Simulation summary

Calculations on Ru2IrPdSi8 [R3m] (at 6 GPa) with PBE yield a density of states within about 0.4 eV of the Fermi level of 0.358 states/eV per atom. Calculations on monoclinic ReMo3S6Se2 [Cm] (strained +4.5% in shear between [100] and [010]) with GFN1-xTB (tight binding) yield a density of states within about 0.4 eV of the Fermi level of 0.238 states/eV per atom. With PBE, we obtain for monoclinic ordered YAlGe0.5Si0.5 [C2/m] a density of states within about 0.4 eV of the Fermi level of 0.315 states/eV per atom. With PBE, we obtain for NbSSe [P-3m1] (P-3m1 order with 15% unlike pairs) (remark: doubtful) a density of states within about 0.4 eV of the Fermi level of 0.694 states/eV per atom. Calculations on Zr2CN [P3m1] with PBE yield a density of states within about 0.4 eV of the Fermi level of 0.251 states/eV per atom and an energy relative to the P-3m1 order of -16.27 meV/atom. With PBE, we obtain for monoclinic WNb3O8 [P2/m] (-2% isotropic strain within the (001) plane) a density of states within about 0.4 eV of the Fermi level of 0.424 states/eV per atom, an energy relative to the unstrained cell of 8.494 meV/atom and a mean in-plane stress, positive in tension of -5.829 GPa. With PBEsol, we obtain for Cs4V2S5 [Cm] (remark: doubtful) a density of states within about 0.4 eV of the Fermi level of 0.366 states/eV per atom and a spin polarisation near the Fermi level of 92.71 %. Calculations on hexagonal V7Ta3Ge6 [P-62m] (+4.5% (10-10) biaxial strain, out-of-plane dimension fixed) with PBE yield a density of states within about 0.4 eV of the Fermi level of 0.802 states/eV per atom, an energy relative to the unstrained cell of 69.13 meV/atom and a mean in-plane stress, positive in tension of 14.49 GPa. With PBE+D3(BJ), we obtain for monoclinic CdSn5O6 [Pm] a density of states within about 0.4 eV of the Fermi level of 0.101 states/eV per atom. With PW91, we obtain for tetragonal CuRuPtMo9 [P4mm] a density of states within about 0.4 eV of the Fermi level of 0.863 states/eV per atom. With PBE, we obtain for cubic Cr4FeMnS8 [F-43m] (remark: not the ground state) a density of states within about 0.4 eV of the Fermi level of 0.454 states/eV per atom, a spin polarisation near the Fermi level of -18.65 % and a largest spin moment on one atom of 3.953 μB. Calculations on monoclinic NbTa2VO8 [Pm] with r²SCAN (remark: doubtful: the average over energy may be far from the value at the Fermi level itself, and can even change the other way) yield a density of states within about 0.4 eV of the Fermi level of 0.337 states/eV per atom. With LDA, we obtain for hexagonal CrSr3N3 [P6_3/m] (+1% [0001] uniaxial strain) a density of states within about 0.4 eV of the Fermi level of 0.307 states/eV per atom. Calculations on WHf3Se2Te6 [P3m1] (on the lattice of WMo3Se2Te6) with PBE yield a density of states within about 0.4 eV of the Fermi level of 0.601 states/eV per atom. With PBEsol, we obtain for trigonal Sn6O [P-31c] a density of states within about 0.4 eV of the Fermi level of 0.464 states/eV per atom. Calculations on monoclinic TiNbO4 [P2_1/c] with PBE yield a density of states within about 0.4 eV of the Fermi level of 0.491 states/eV per atom, a spin polarisation near the Fermi level of 22.57 % and a largest spin moment on one atom of 0.295 μB. Calculations on monoclinic ordered NbAs0.375P0.625 [Cm] (+3% isotropic strain within the (001) plane) with PBEsol (remark: doubtful: the average over energy may be far from the value at the Fermi level itself, and can even change the other way) yield a density of states within about 0.4 eV of the Fermi level of 0.295 states/eV per atom. Calculations on orthorhombic ReMo3S8 [Imm2] (+2% isotropic strain within the (001) plane) with PBE+D3(BJ) (remark: doubtful) yield a density of states within about 0.4 eV of the Fermi level of 0.258 states/eV per atom. Calculations on Ti6AlSiC4 [P-6m2] (+1% biaxial strain in the (0001) plane) with LDA yield a density of states within about 0.4 eV of the Fermi level of 0.311 states/eV per atom. With PBEsol, we obtain for orthorhombic Al8TaTi3 [Imm2] (+2% isotropic strain within the (010) plane) a density of states within about 0.4 eV of the Fermi level of 0.491 states/eV per atom, an energy relative to the unstrained cell of 8.663 meV/atom and a mean in-plane stress, positive in tension of 4.376 GPa. With PBEsol, we obtain for IrPtSi2 [Pmm2] a density of states within about 0.4 eV of the Fermi level of 0.338 states/eV per atom. Calculations on hexagonal Co6LiP4 [P-6m2] (+4.5% isotropic strain within the (10-10) plane) with PBE yield a density of states within about 0.4 eV of the Fermi level of 0.671 states/eV per atom, an energy relative to the unstrained cell of 47.05 meV/atom and a mean in-plane stress, positive in tension of 13.96 GPa. Calculations on Ti2PdNiSi2 [P21/m] with r²SCAN (remark: doubtful: the average over energy may be far from the value at the Fermi level itself, and can even change the other way) yield a density of states within about 0.4 eV of the Fermi level of 0.454 states/eV per atom. Calculations on Ag5In3Sn4 [Pmm2] with revPBE+D3(BJ) yield a density of states within about 0.4 eV of the Fermi level of 0.365 states/eV per atom. Calculations on Pb2CGe [P3m1] (at 4 GPa) with PBE yield a density of states within about 0.4 eV of the Fermi level of 0.356 states/eV per atom. With PBEsol, we obtain for tetragonal Te2MoO9 [P4/mmm] a density of states within about 0.4 eV of the Fermi level of 0.201 states/eV per atom. Calculations on tetragonal Ni2PtFe9 [P4/mmm] (external pressure of 10 GPa) with PBEsol yield a density of states within about 0.4 eV of the Fermi level of 1.466 states/eV per atom, a spin polarisation near the Fermi level of 21.32 % and a largest spin moment on one atom of 1.963 μB. With PBEsol, we obtain for rhombohedral Cr6PGe5 [R32] a density of states within about 0.4 eV of the Fermi level of 0.842 states/eV per atom. Calculations on monoclinic Mo2WN3 [C2/m] (strained +5.4% in shear between [100] and [010]) with LDA yield a density of states within about 0.4 eV of the Fermi level of 0.473 states/eV per atom. With LDA, we obtain for trigonal Pb3Sn3C4Ge2 [P3m1] (external pressure of 4.5 GPa) a density of states within about 0.4 eV of the Fermi level of 0.192 states/eV per atom. Calculations on Pb3Si4C5Ge2 [Cm] with PBEsol yield a density of states within about 0.4 eV of the Fermi level of 0.264 states/eV per atom. With PBE, we obtain for cubic In5CuO8 [F-43m] (+1.5% [001] uniaxial strain, lateral dimensions fixed) a density of states within about 0.4 eV of the Fermi level of 0.235 states/eV per atom, an energy relative to the unstrained cell of 1.433 meV/atom and a uniaxial stress, positive in tension of 2.529 GPa.